Computed values

Task: estimate the r2SCAN meta-GGA result for Sr2HfTcO6 (Fm-3m, no. 225).
Answer: electron band mass 0.64 m0

Q: What does r²SCAN+rVV10 give for CeEuAgTe3 (Cmcm)?
A: The electron band mass is 1.10 m0.

Task: estimate the r2SCAN meta-GGA result for Be2(BO3)I (R-3c).
Answer: electron band mass 1.50 m0

In the lab, KBr (phase not stated) shows an electron mass of 0.7 m_e (polaron mass, at 5 K or lower, cyclotron resonance).
Q: What does r²SCAN+rVV10 give for KBr (Pm-3m)?
A: The electron band mass is 0.34 m0.

Q: What does r2SCAN meta-GGA give for Li4SrN2 (I41/amd)?
A: The electron band mass is 0.31 m0.

Task: estimate the r²SCAN+rVV10 result for CsErGeSe3 (P21/m, no. 11).
Answer: electron band mass 0.44 m0

Task: estimate the r2SCAN meta-GGA result for LiSH (Pmc21, no. 26).
Answer: electron band mass 0.56 m0

Task: estimate the r²SCAN+rVV10 result for ordered SrTe0.25S0.75 (R-3m, no. 166).
Answer: electron band mass 0.41 m0

Q: What does r²SCAN+rVV10 give for C10H6N2O6Re2 (P21/m, no. 11)?
A: The electron band mass is 7.50 m0.

Q: What does r2SCAN meta-GGA give for SrIn2F6 (C2/c, no. 15)?
A: The electron band mass is 1.20 m0.

Q: What does r2SCAN meta-GGA give for Na2CaZnAs2 (Pmc21)?
A: The electron band mass is 0.11 m0.

Task: estimate the r2SCAN meta-GGA result for Na3ScAl2Se6 (C2/m, no. 12).
Answer: electron band mass 0.86 m0

Q: What does r2SCAN meta-GGA give for ErYCu2O4 (P-3m1, no. 164)?
A: The electron band mass is 0.81 m0.

Q: What does r2SCAN meta-GGA give for Na3IrF6 (P21/c)?
A: The electron band mass is 7.50 m0.

Q: What does r²SCAN+rVV10 give for C8H3ClO3 (P-1, no. 2)?
A: The electron band mass is 18.00 m0.

Q: What does r2SCAN meta-GGA give for lithiowodginite (LiTa3O8)?
A: The electron band mass is 1.40 m0.

Task: estimate the r²SCAN+rVV10 result for C10H10ClNO4 (P21/m, no. 11).
Answer: electron band mass 7.40 m0

Q: What does r²SCAN+rVV10 give for InCl3 (R-3, no. 148)?
A: The electron band mass is 0.57 m0.

Task: estimate the r²SCAN+rVV10 result for C14H16O3 (P21/m, no. 11).
Answer: electron band mass 12.00 m0

Q: What does r2SCAN meta-GGA give for Ba4SrF10 (I4/m)?
A: The electron band mass is 0.53 m0.

Q: What does r²SCAN+U give for Sr3YCoO6 (R-3c, no. 167)?
A: The electron band mass is 7.90 m0.

Q: What does r2SCAN meta-GGA give for AgCuAl2O4 (P-6m2, no. 187)?
A: The electron band mass is 0.88 m0.

Task: estimate the r2SCAN meta-GGA result for AgV2F11 (I4/mcm, no. 140).
Answer: electron band mass 35.00 m0

Q: What does r²SCAN+rVV10 give for TlAuCl3 (C2/m, no. 12)?
A: The electron band mass is 1.40 m0.